β-Si3N4(0001) with surface densities of 6.0 nm⁻² for OH and 6.0 nm⁻² for NH, ordered monolayer of the silanetriol C12H28O3Si (O-H* + R-Si(OH)3 → O-Si(OH)2R* + H2O, R = dodecyl), 2 molecules per nm², 1 per cell by optB88-vdW on rev-vdW-DF2 geometries (remark: this kind of calculation missed its lab check; such changes were mostly too negative; the silanes aren't cross-linked) => ΔWF upon coating (vacuum-level offset, band bending not included) -1.42 eV
non-crystalline In-Ga oxide of metal composition In:Ga = 1:5, O atom (bonded to 3 Ga at 1.85 to 1.97 Å), defect-free, quenched sample 2 by r2SCAN meta-GGA (remark: such values missed their lab check; a learned potential made the glass) => C_Q (e²qQ/h) of ¹⁷O 7.40 MHz, electric-field-gradient (EFG) asymmetry η 0.16
α-Al2O3 (R-3c), oxygen-vacancy-assisted migration of oxygen-site chlorine, path: the lowest for long-range travel within one plane, charge +1 by DD-r2SCAN (remark: a rival form or path lies close; not checked against measurements) => lowest principal value of the elastic dipole difference, saddle point minus orientation-averaged ground state (positive = expansive) -1.0 eV, intermediate principal value of the saddle-point elastic dipole tensor relative to the orientation-averaged ground state (positive = expansive) 11.2 eV, largest eigenvalue of ΔPij = Pij(saddle) − ⟨Pij(ground state)⟩ averaged over orientations (positive for lattice expansion) 14.7 eV
InGaZnO4 in a low-density amorphous state at 5.24 g/cm³, O atom (bonded to 2 In and 1 Ga at 1.83 to 2.18 Å), defect-free, quenched sample 4 by LAK on r2SCAN geometries (remark: such values missed their lab check; a learned potential made the glass) => C_Q (e²qQ/h) of ¹⁷O 4.81 MHz
the reaction Mo((CH3)3CN)2(N(CH3)2)2(NH3)* → Mo((CH3)3CN)2(N(CH3)2)(NH3)* + N(CH3)2* on Mo/N-terminated β-Mo2N(001) by harmonic transition-state theory on RPBE//rev-vdW-DF2 (remark: the program warned about an electronic state) => log10 of the rate constant of the forward reaction in s⁻¹ at 200 °C 8.5, log10 of the rate constant of the forward reaction in s⁻¹ at 300 °C 9.4, log10 of the rate constant of the forward reaction in s⁻¹ at 400 °C 10.0, base-10 logarithm of the per-site reverse rate constant in s⁻¹ at 300 °C and unit coverages -1.7
dissociation step *CH3CO → *CH3 + *CO on the (111) facet of Ir by rev-vdW-DF2 (remark: not checked against measurements) => ΔrE for separately adsorbed species -0.48 eV
a free-standing (111) film of 5 cation layers cut from polar orthorhombic (Pca21) HfO2, polar axis c, at +3% biaxial strain, with 1 × (OH⁻ added on the positive face and H⁺ added on the negative face) per 48 Å² cell by LDA on r2SCAN+rVV10 geometries (remark: not checked against measurements) => surface energy per unit area (mean of both faces, relative to the equally strained crystal and free H2O at 0 K) 1.3 J/m2, energy relative to the bulk monoclinic (P21/c) phase without strain and free H2O at 0 K 529.2 meV per cation, parent-crystal energy at the film's strain, referenced to the bulk monoclinic P21/c phase at zero strain 147.5 meV per cation, energy of reaction of the pristine film with H2O, per charge pair formed on its faces (negative if exothermic) -2.095 eV
the gas-phase dissociation AlFI2 → AlFI + I by PBE0-D3(BJ)//ωB97X-D3(BJ) (remark: not checked against measurements) => BDE(0 K) 3.34 eV
amorphous multicomponent oxide with In, Ga and Zn cations in a mole ratio of 1:1:2, O atom (bonded to 1 Ga and 2 Zn; to 1 In, 1 Ga and 2 Zn without the defect; 3.31 Å from the defect) at an O vacancy (charge 0; the missing O was bonded to 1 In, 1 Ga and 2 Zn; nearest metals Zn at 1.6 Å, Zn at 1.7 Å, In at 2.1 Å, Ga at 2.9 Å and Ga at 3.7 Å) by LAK on r2SCAN geometries (remark: such values missed their lab check; a learned potential made the glass; includes a lasting rearrangement of the glass) => C_Q (e²qQ/h) of ¹⁷O 3.86 MHz
AlH3Cl adsorbed on Al-terminated γ-TiAl(110) by rev-vdW-DF2 (remark: a bond is so stretched that an adsorbate may be little more than its pieces) => net QTAIM charge on the adsorbate -1.78 e, ΔΦ upon adsorption (1 adsorbate per 1.37 nm²) 0.45 eV, highest adsorbate normal-mode frequency (harmonic approximation) 1327 1/cm
wurtzite-structure GaN with 50% of its cation sites occupied by Sc, (0001) film at -1% biaxial strain, one quasi-random Ga24Sc24N48 cell, lowest unconstrained path found for polarization reversal in 48 formula units by HSE06 on r2SCAN+rVV10 geometries => computed band-gap energy (at the transition state) 3.7 eV
amorphous SiO2 with 4.1 OH per nm², reaction O-H* + MoO2Cl2 → O-MoO2Cl* + HCl at a full inhibitor layer of ethanol (bound by EtOH + OH* → C2H5O* + H2O; 3.4 per nm²), 1.45 nm² cell by optB88-vdW//r2SCAN+rVV10 (remark: not checked against measurements; one patch of a glass that a learned potential made; the slab has a lower form) => apparent barrier (transition state vs. separated reactants) 0.58 eV, activation barrier from the adsorbed state 1.29 eV, reaction energy with the products still adsorbed, referenced to the separated reactants 0.08 eV, reaction energy between isolated reactants and isolated products 0.00 eV
Al(CH3)Cl2 adsorbed on the Cu (111) facet by r2SCAN+rVV10//rev-vdW-DF2 (remark: the same calculation in rev-vdW-DF2 missed its lab check on binding energies) => harmonic Gibbs free energy of adsorption at 10 Pa and 200 °C -0.32 eV, harmonic Gibbs free energy of adsorption at 10 Pa and 300 °C -0.07 eV, harmonic Gibbs free energy of adsorption at 10 Pa and 400 °C 0.18 eV
gas-phase reaction SiF3(NHEt) → SiF3 + NHEt by PBE0-D3(BJ) (remark: not checked against measurements) => ΔH_diss(298 K) of the bond 448.5 kJ mol⁻¹, ΔrS(298 K, 1 bar) 171 J/(mol K)
one N atom on unsupported pristine monolayer MoS2 in the 1H phase by rev-vdW-DF2 on r2SCAN+rVV10 geometries (remark: r2SCAN+rVV10 missed the one such barrier measured; bonds of the sheet break open; a trap on the path costs more to leave; the atom probably desorbs more easily than it passes; partly strain, at r2SCAN+rVV10's lattice constant) => through-sheet diffusion barrier measured from the landing position 1.17 eV
Si-I, tin substitutional adjacent to lithium at an interstitial site (Sn(Si)–Li(i)), charge +1, atom: Si with 3 Si at 2.33 to 2.37 Å, 1 Li at 2.47 Å and 1 Sn at 2.58 Å, 2.5 Å from the defect by PBEsol ΔSCF on r2SCAN geometries (remark: such values missed their lab check; one k-point can split like atoms by about 0.3 eV; the frozen core may make Si's shifts 10 to 20% too large) => Si 2p core-level shift (CLS) referenced to the ideal bulk crystal 0.33 eV
cubic AlSb, chlorine substituting for antimony (ClSb) by HSE06 hybrid DFT => nearest-neighbour Cl–Al distance, charge state +2 2.42 angstrom, Δr(Cl) from the lattice site, q = +2 0.42 angstrom, nearest-neighbour Cl–Al distance, charge state 0 2.39 angstrom, Δr(Cl) from the lattice site, q = 0 1.10 angstrom, nearest-neighbour Cl–Al distance, charge state -2 2.18 angstrom, Δr(Cl) from the lattice site, q = -2 1.49 angstrom
an extra F atom in amorphous Ti42Si8N50, in one cell, at the highest saddle of the easiest endless path, with nearby atoms Ti 1.97, Ti 2.01, N 2.15, N 2.25 Å away, without zero-point energy by RPBE on rescaled r2SCAN geometries (remark: not checked against measurements; for H in metallic glasses such barriers are mostly above the measured ones; a learned potential made the glass) => permeation activation energy (per atom, referenced to gas-phase F2) -1.27 eV, diffusion barrier 2.78 eV
surface step RuF4(ads) → RuF3(ads) + F(ads) on CsCl-structured RuSi(110) with mixed Ru/Si termination by rev-vdW-DF2 (remark: this method puts whole depositions too far uphill) => ΔrE for separately adsorbed species -0.65 eV
the reaction SiCl2I2* → SiClI2* + Cl* on Si-terminated PtSi(011) (axes b < a < c) by RPBE//rev-vdW-DF2 (remark: not checked against measurements; a pose with a barely broken bond is lower; a bond is so stretched that an adsorbate may be little more than its pieces) => ΔrE for separately adsorbed species -1.45 eV
bare Mo(110), reaction MoO2(acac)2 → MoO(acac)2* + O* (MoO2(acac)2 = bis(acetylacetonato)dioxomolybdenum) at a full inhibitor layer of bis(dimethylamino)dimethylsilane (bound by SiMe2(NMe2)2 → SiC6H17N2* + ½ H2; 2.0 per nm²), 1.54 nm² cell, gas at 10 Pa by transition-state theory on optB88-vdW//r2SCAN+rVV10 (remark: not checked against measurements; from a constrained structure, not a true saddle; the adsorbed precursor is ionized, so this holds only at about one per cell; the inhibitors move aside, over an unknown barrier; the rate leaves out the wait in a deeper state, so may be far too fast; the top may be a constrained point on the way into the layer; with estimated vibrations) => log10 of the first-order rate constant for reaction of the adsorbed species, in s⁻¹, at 250 °C -1.5
free-standing (-101) slab of monoclinic (P21/c) Hf0.5Zr0.5O2 with 8 cation layers, Hf and Zr in alternate planes, with 5 H2O taken up on each face per 35 Å² cell by r2SCAN+rVV10 (remark: not checked against measurements) => mean bond length in cation plane 1 from each surface, averaged over both sides 2.141 angstrom, mean bond length in cation plane 2 from each surface, averaged over both sides 2.138 angstrom, mean bond length in cation plane 3 from each surface, averaged over both sides 2.135 angstrom, mean bond length in cation plane 4 from each surface, averaged over both sides 2.134 angstrom
wurtzite AlN with Er on 16.7% of the cation sites, stress-free, one quasi-random Al40Er8N48 cell, single domain by r2SCAN+rVV10 (remark: this method missed its lab check) => piezoelectric charge coefficient (d33) 9.4 pm/V, piezoelectric charge coefficient (d31) -4.0 pm/V, piezoelectric charge coefficient (d15) -3.6 pm/V, d33,f with in-plane substrate clamping, along c 6.13 pm/V
*CH3CH(CH3)NCCH2 → *CH3C(CH3)NCCH2 + *H on CoSi2(111) (Si-terminated) by RPBE//rev-vdW-DF2 (remark: not checked against measurements) => ΔrE for separately adsorbed species 0.67 eV
a single Pt adatom at an A step (with a square microfacet) of Pt(111) by r2SCAN+rVV10 (remark: the slab's magnetism may be an artefact) => E(step foot) − E(terrace) -1.145 eV
adsorbate-free W (110) facet, surface W atom (bonded to 10 W, and to N of the adsorbate; 0.1 Å above the adsorbate-free surface's top heavy atom; one of 2 alike) beside reacted Sn(NMe2)4 (split into C4H12N2Sn (on W) and 2 × C2H6N (on W)), coverage 0.88 per nm² by r2SCAN+rVV10 (remark: other products may be lower) => d_min(W–W) 2.69 angstrom, d_max(W–W) 3.18 angstrom, d(W–N_ads) 2.15 angstrom
an adatom of N on free-standing monolayer 2H-MoS2 by r2SCAN+rVV10+SOC (remark: the same atoms are lower as another defect; such values missed their lab check) => (+1/0) thermodynamic transition level above the valence band edge 0.14 eV, (+1/0) thermodynamic transition level below the conduction band edge 1.59 eV, absolute (+1/0) transition level (vacuum level = 0) -5.99 eV, (0/-1) thermodynamic transition level above the valence band edge 1.21 eV, (0/-1) thermodynamic transition level below the conduction band edge 0.52 eV, absolute (0/-1) transition level (vacuum level = 0) -4.92 eV
nitrogen substituting for oxygen in amorphous indium gallium zinc oxide (In:Ga:Zn = 2:1:1), at an O site originally bonded to Zn at 1.94 Å, In at 2.12 Å, In at 2.14 Å, In at 2.19 Å by r2SCAN meta-GGA (remark: a learned potential made the glass; not checked against measurements, and a related check on crystals missed; one site in one model) => O-vacancy filling reaction energy vs. ½N2 (q_empty = 0, q_filled = -1, EF at CBM, favorable below zero) 0.34 eV, O-vacancy filling reaction energy vs. ½N2 (q_empty = +2, q_filled = -1, EF at CBM, favorable below zero) 0.46 eV
amorphous TiO2 with 4.1 OH per nm², reaction O-H* + Mo(NtBu)2(NMe2)2 → O-Mo(NtBu)2(NMe2)* + HNMe2 (Mo(NtBu)2(NMe2)2 = bis(tert-butylimido)bis(dimethylamido)molybdenum), 1.46 nm² cell by optB88-vdW//r2SCAN+rVV10 (remark: r2SCAN+rVV10 missed its lab check on barriers; a lower path may exist; one patch of a glass that a learned potential made) => activation barrier from the adsorbed state 0.23 eV, apparent barrier (transition state vs. separated reactants) -1.59 eV
dissociative electron ionisation of an isolated MnO(OH) molecule into Mn(OH)⁺, atomic oxygen and 2 outgoing electrons by PBE0-D3(BJ)//ωB97X-D3(BJ) (remark: not checked against measurements) => 0 K thermochemical limit for the reaction 11.56 eV
pristine (001) facet of C54-type TiSi2, F atom (bonded to Ti of the surface) of adsorbed atomic F, coverage 0.64 per nm² by r2SCAN ΔSCF on r2SCAN+rVV10 geometries (remark: its lab check passed, but had no case like this; the thin slab distorts; the surface is metastable, as it has a lower form) => F 1s core-level binding energy (CLBE, Fermi-level reference, aligned to one measured peak) 683.79 eV
Ru (P6_3/mmc), decohesion at a (0001) layer of interstitial oxygen atoms, 3.95 O per nm² or 1 per 4 primitive cells of the plane, neutral cell, cut between atomic planes 2.13 Å apart by r2SCAN meta-GGA => unrelaxed E_sep (opening δ = 2.2 Å) 3.956 J/m2, ideal work of separation (rigid, fully separated) 4.205 J/m2